Computed values

Formula & Space group & Case & Method & Remark & Energy of substitution [eV] \\
\hline
Sn3Zn4AuSr2 & C222 & point defect Cd_Zn (site 2 of 3), substitution level 1/12 & AM05 & doubtful: it includes the strain energy of another functional's geometry & 0.05 \\
Sn4CuAu3 & P-3m1 & point defect Sb_Sn (site 1 of 4), substitution level 1/24 & LDA & doubtful: it includes the strain energy of another functional's geometry & 0.29 \\
SnSb2Te4 & R-3m & point defect Cu_Sn, substitution level 1/4 & r2SCAN+rVV10+SOC & doubtful: it includes the strain energy of another functional's geometry & 0.95 \\
CuSO4 & P-42c & point defect N_O, substitution level 1/16 & mBEEF & doubtful: it includes the strain energy of another functional's geometry & 3.38 \\
chalcopyrite SnZnAs2 & I-42d & point defect Au_Zn, substitution level 1/8 & mBEEF & doubtful: it includes the strain energy of another functional's geometry & 0.84 \\
stannite-type HgCu2GeS4 & - & point defect Cd_Cu, substitution level 1/8 & r2SCAN+rVV10+SOC & doubtful: it includes the strain energy of another functional's geometry & 0.49 \\
α-TeO2 & P41212 & point defect Cu_Te, substitution level 1/16 & r²SCAN & - & 3.64 \\
Ti2RhN & R-3m & P substituting for N, 1 in 7 & r2SCAN+SOC & doubtful: it includes the strain energy of another functional's geometry & 3.50 \\